Compound & Space group & Theory & Bulk modulus [GPa] \\
\hline
Ta3MoAl2C2 & P3m1 & DFT-PBEsol & 203 \\
InAlO3 & R3m & DFT-PBEsol & 197 \\
rhombohedral Mo3CrNb2 & R-3m, rhombohedral & DFT-PBEsol & 237 \\
tetragonal CuAg2W & P4/mmm, tetragonal & PET-OMat-S (machine-learned potential) & 143 \\
monoclinic ZrInLiSe3 & P21/m, monoclinic & PET-OMat-S (machine-learned potential) & 27 \\
AgRb2GaF6 & P-3m1 & DFT-PBEsol & 17 \\
orthorhombic PbZr2Y2Sb & Imma, orthorhombic & PET-MAD-S 1.6 (machine-learned potential) & 65 \\
orthorhombic IrRu5Ti2 & Amm2, orthorhombic & DFT-PBEsol & 281 \\
HfCr2N & P4/nmm & DFT-PBEsol & 266 \\
rhombohedral Hf3Si3N8 & R-3m, rhombohedral & MACE-MPA-0 (machine-learned potential) & 207 \\
rhombohedral Sc2SiS & R-3m, rhombohedral & PET-OMAD-S (machine-learned potential) & 82 \\
LiSr2AgSb2 & P-6m2 & MACE-MPA-0 (machine-learned potential) & 38 \\
monoclinic BiLiKRb & P21/m, monoclinic & HISS & 13 \\
triclinic YLa3S8 & P1, triclinic & PET-OMat-S (machine-learned potential) & 60 \\
monoclinic GaIn5AsPSb4 & Cm, monoclinic & DFT-PBEsol & 49 \\
tetragonal BiCsF4 & P4/mmm, tetragonal & SevenNet-l3i5 (machine-learned potential) & 54 \\